DFT results

r2SCAN+rVV10 predicts that initially unpassivated aluminum (100) surface with sulfur adsorbed to an areal density of 18.9 atoms/nm² (cell area 1.27 nm²) (remark: a rebuilt layer, which a real surface needn't reach) has a N_broken (back bonds, per cell) of 86.
r2SCAN+rVV10 predicts that a Si atom (in C6H16NSi; bonded to 2 H and N, and to Cl of the surface) of reacted SiH3(NiPr2) (split into C6H16ClNSi (with Cl from the slab, with no bond to the surface) and H (on Ge)) on (100)-oriented Si₀.₅Ge₀.₅ in the 2×1 dimer reconstruction with one chemisorbed Cl at every dimer atom (areal coverage of 0.82 per square nanometer) (remark: one random arrangement of the alloy; other products may be lower) has a silicon–hydrogen bond length of 1.48 Å, a silicon–nitrogen bond length of 1.70 Å, a distance from adsorbate Si to the bonded surface Cl atom of 2.09 Å and a vertical offset Δz from the highest non-H atom of the pre-adsorption surface of 1.8 Å.
HSE06 ΔSCF on r2SCAN+rVV10 geometries gives a surface O atom (bonded to Si, and to Hf of the adsorbate; 0.3 Å below the adsorbate-free surface's top heavy atom) beside the adsorbed product of the step O-Hf(NEt2)3* + H → O-Hf(NEt2)2* + HNEt2 (earlier: Hf(NEt2)4 binds at O-H and loses NEt2 as HNEt2) on α-cristobalite SiO₂(101) surface with 4.9 single silanol groups per nm² (areal coverage of 0.61 per square nanometer) (remark: its lab check passed, but had no case like this; the product may have lower forms) an O 1s binding energy (referenced to the vacuum level of the adsorbate-free surface, calibrated to one measured line) of 536.31 eV and a ΔEB(O 1s) relative to the substrate line of -1.64 eV.
r2SCAN+rVV10 predicts that a surface O atom (bonded to 2 La, and to C of the adsorbate; 1.2 Å above the adsorbate-free surface's top heavy atom) beside reacted hexafluorobutadiene (split into 3 × F (on La) and C4F3 (on La and O)) on clean (0001) surface of hexagonal La₂O₃ (areal coverage of 0.83 per square nanometer) (remark: other products may be lower) has a shortest O–La bond length of 2.56 Å, a largest bond length d(O–La) of 2.71 Å and a distance from surface O to the bonded C atom of the adsorbate of 1.26 Å.